Calculated properties

(110)-oriented tungsten with 10.6 × 10¹⁴ hydrogen atoms/cm² added to its bare surface, recoil ejection of W from the surface, single MD trajectory, 11.64 eV outward normal recoil of W (10 W-W, 3 W-H surface bonds, depth 1.06 Å below the top atom), cell area 0.85 nm², 0 K; r2SCAN molecular dynamics; height gained by the tungsten atom after 16.19 fs: 0.55 Å; height gained by the tungsten atom after 31.59 fs: 1.03 Å; height gained by the tungsten atom after 48.81 fs: 1.52 Å; height gained by the tungsten atom after 70.35 fs: 2.04 Å; height gained by the tungsten atom after 94.55 fs: 2.52 Å; height gained by the tungsten atom after 125.14 fs: 3.02 Å
α-cristobalite SiO₂(101) slab bearing 4.9 single silanols (≡Si-OH) per square nanometer of surface, band of the antisymmetric C-H stretch of CH3 bonded to two Al (the higher in wavenumber of 2 such; one mode per cell) at the reacting site after the step O-SiMe3* + Al2Me6 → O-Al2Me5* + SiMe4 (earlier: SiMe3(NMe2) binds at O-H and loses NMe2 as HNMe2), cell area 1.6 nm²; PBEsol (remark: such values missed their lab check in r2SCAN+rVV10; the product may have lower forms); harm. freq.: 3076 cm⁻¹
interstitial hydrogen near the interface between Si₂N₂O and Si(001), 0.5 Å into the Si from interface 1, bonded to 1 Si when charged +1 and to 1 Si when charged -1, Fermi level set to the Si valence-band maximum, relative to H₂ molecules; HSE06 (remark: one site in one model; not converged with the cell's size; not checked against measurements); ΔH_f (q = -1): 1.43 eV
In₂O₃ in the amorphous state, O atom (bonded to 4 In; 3.82 Å from the defect) at interstitial H (charge -1; as a hydroxyl; nearest metals In at 2.6 Å, In at 2.7 Å, In at 2.7 Å, In at 2.9 Å and In at 3.5 Å); r2SCAN (remark: such values missed their lab check; a learned potential made the glass; it may ionize in a larger cell; metals trap two of the electrons, and in HSE06 such forms are almost never as stable as charge +1; includes a lasting rearrangement of the glass); ¹⁷O QCC (C_Q): 2.42 MHz; η_Q: 0.56
β-Ga₂O₃ (space group C2/m, #12), O-site Se (Se_O), threefold-coordinated O site with two octahedral Ga neighbors, charge state +2, Se relaxed off-site; HSE06 (partly with r2SCAN force constants) + T-matrix (remark: not checked against measurements; the defect's scattering is probably a little low; a charged defect's resonance can depend on the cell's size); lowest resonance frequency of phonon scattering from scattering phase shifts, sharp and broad resonances alike: 2.3 THz
solid Fe(C14H15)(C5Me5) (C14H15 has SMILES Cc1c2c(c(C)[c-]3cccc13)CCC2), P1̄ phase, molecular solid, 2 formula units in each primitive cell; rev-vdW-DF2 (remark: this method missed its lab check on differences between like compounds; this functional's sublimation energies depend on the pseudopotentials); E_sub (no ZPE or thermal corrections): 137.4 kJ/mol; enthalpy of sublimation at 298 K: 132.8 kJ/mol; rigid-molecule static sublimation energy (in-crystal molecular geometry): 140.3 kJ/mol; energy change upon gas-phase geometry optimization of a molecule extracted from the crystal: -2.9 kJ/mol
gaseous InCl(NH2), name: amidochloroindium; G0W0@ωB97X-D3(BJ)//ωB97X-D3(BJ) (remark: not checked against measurements); IE of occupied level 1, numbered from the top with degenerate levels merged: 8.6 eV; IE of occupied level 2, numbered from the top with degenerate levels merged: 9.8 eV; IE of occupied level 3, numbered from the top with degenerate levels merged: 10.3 eV; IE of occupied level 4, numbered from the top with degenerate levels merged: 11.2 eV; IE of occupied level 5, numbered from the top with degenerate levels merged: 11.9 eV; IE of occupied level 6, numbered from the top with degenerate levels merged: 12.4 eV
amorphous phase of In-Ga-Zn-O with 10:1:1 cation stoichiometry, H atom (neighbours In at 1.79 Å (which has 4 O); nearest O at 2.51 and 2.52 Å) at interstitial H (charge -1; as H on metal; nearest metals In at 1.8 Å, Ga at 2.3 Å, In at 2.9 Å, In at 2.9 Å and In at 3.7 Å); LAK on r2SCAN geometries (remark: such values missed their lab check, which had only other elements; a learned potential made the glass; usually not the lowest form at this charge); electric quadrupole coupling constant C_Q of the ²H nucleus: 0.057 MHz; η_Q: 0.11
product complex of the gas-phase silylation Mo(CH2CHCH2)Cp(CO)2 + Si2Cl6 → Mo(SiCl3)Cp(CO)2 + SiCl3CH2CHCH2, calculated as a singlet; ωB97M-V//ωB97X-D3(BJ) (remark: not checked against measurements); relative enthalpy at 298 K (vs. separated reactants): -104.7 kJ/mol
Mo (space group Im3̄m, #229), Br atom adsorption on the (110) surface, unreconstructed vicinal (5 4 1̄) surface, steps along [11̄1], terrace width 11.5 Å, one Br per 8.1 Å of step length, Br at a step site, bound to 2 step-edge and 1 terrace Mo atoms; RPBE on rescaled PBEsol geometries (remark: not checked against measurements); energy relative to the most stable terrace site: -0.12 eV
gaseous SbCl3(py), name: trichloro(pyridine)antimony; binary-encounter-Bethe (BEB) theory on Hartree-Fock orbitals with an ωB97M-V threshold (remark: not checked against measurements); electron energy at the peak of the ionisation cross section: 72 eV
(Sr,W)-codoped HfO₂ in the non-polar Pbcn phase, with Sr on 3.12% and W on 3.12% of cation sites, no applied stress, one SQS realization with cell contents Hf₃₀SrWO₆₄; r2SCAN+rVV10; effective coordination number (ECN) of Sr: 6.3; average bond distance of Sr to its bonded neighbors: 2.412 Å; effective coordination number (ECN) of Hf: 5.8; average bond distance of Hf to its bonded neighbors: 2.081 Å; effective coordination number (ECN) of W: 5.6; average bond distance of W to its bonded neighbors: 1.912 Å